[DFT (PBE)] Pd3Ga2Sn2 (Cm, #8): average first-shell bond length around the Pd site = 2.769 angstrom